formula	symmetry	system	theory	remark	result
cubic SiC	F-43m	interstitial fluorine at the 30° Shockley partial with an silicon core, Burgers vector 1/6⟨112⟩, line along ⟨110⟩, glide plane (111), core structure: glide set, with its core atoms paired along the line, one defect per 12.3 Å of line	HSE06 on r²SCAN geometries	not checked against measurements	most stable charge state (at the core, Fermi level at mid-gap) 1 e; most stable charge state (in the bulk, Fermi level at mid-gap) 1 e; transition level above the bulk valence band (+1/-1, in the bulk) 1.15 eV
interstitial Ca atom in hydrogenated amorphous silicon containing 10 at.% hydrogen	-	Fermi level at mid-gap	DD-PBE0 on r²SCAN geometries	not checked against measurements; a learned potential made the glass; no lower charge was tried	most stable charge state 0.00 e
cubic Si	Fd-3m	interstitial Be at the perfect screw dislocation, Burgers vector 1/2⟨110⟩, line along ⟨110⟩, core structure: glide set, reconstructed with a double period, one defect per 15.4 Å of line	HSE06 on r²SCAN geometries	not checked against measurements	most stable charge state (at the core, Fermi level at mid-gap) 0.00 e; most stable charge state (in the bulk, Fermi level at mid-gap) 1 e; transition level above the bulk valence band (+1/0, at the core) 0.42 eV; transition level above the bulk valence band (+2/+1, in the bulk) 0.42 eV; transition level above the bulk valence band (+1/0, in the bulk) 0.89 eV
cobalt interstitial in amorphous Si4O5N2	-	Fermi level at mid-gap	DD-PBE0 on r²SCAN geometries	not checked against measurements; a learned potential made the glass	most stable charge state 1 e
cubic ZnTe	F-43m	S_Te at the perfect screw dislocation, Burgers vector 1/2⟨110⟩, line along ⟨110⟩, lowest core structure found, one defect per 17.3 Å of line	HSE06 on r²SCAN geometries	not checked against measurements	most stable charge state (at the core, Fermi level at mid-gap) 0.00 e; most stable charge state (in the bulk, Fermi level at mid-gap) 0.00 e; transition level above the bulk valence band (+2/0, at the core) 0.24 eV
an extra W atom in amorphous SiO2	-	Fermi level at mid-gap	PBEsol on r²SCAN geometries	not checked against measurements; a learned potential made the glass; no lower charge was tried; this method may prefer other sites	most stable charge state 0.00 e
cubic GaAs	F-43m	Al substituting for Ga at the Ga core of a 90° Shockley partial, Burgers vector 1/6⟨112⟩, line along ⟨110⟩, glide plane (111), core structure: glide set, with the double-period reconstruction, one defect per 16.0 Å of line	HSE06 on r²SCAN geometries	not checked against measurements	most stable charge state (at the core, Fermi level at mid-gap) 0.00 e; most stable charge state (in the bulk, Fermi level at mid-gap) 0.00 e
an extra Be atom in porous organosilicate glass (SiCOH) with two methyl groups to three Si	-	Fermi level at mid-gap	HSE06 on r²SCAN geometries	not checked against measurements; the glass is a bond-switching model; no lower charge was tried	most stable charge state 0.00 e
AlSb	F-43m	Ge on Al's site at the Al core of the 90° Shockley partial, Burgers vector 1/6⟨112⟩, line along ⟨110⟩, glide plane (111), core structure: glide set, with the double-period reconstruction, one defect per 17.5 Å of line	HSE06 on r²SCAN geometries	not checked against measurements	most stable charge state (at the core, Fermi level at mid-gap) 1 e; most stable charge state (in the bulk, Fermi level at mid-gap) 1 e; transition level above the bulk valence band (+1/0, in the bulk) 1.18 eV; transition level above the bulk valence band (0/-1, in the bulk) 1.50 eV
added Mn atom in a-SiCN:H (H content 39 at.%)	-	Fermi level at mid-gap	HSE06 on r²SCAN geometries	not checked against measurements; the glass is a bond-switching model; no lower charge was tried	most stable charge state 0.00 e
silver interstitial in amorphous Zr2Al2O7	-	Fermi level at mid-gap	PBEsol on r²SCAN geometries	not checked against measurements; a learned potential made the glass	most stable charge state 1 e
extra Rb atom in porous organosilicate dielectric (SiCOH) with 2 CH3 : 3 Si	-	Fermi level at mid-gap	DD-PBE0 on r²SCAN geometries	not checked against measurements; the glass is a bond-switching model	most stable charge state 1 e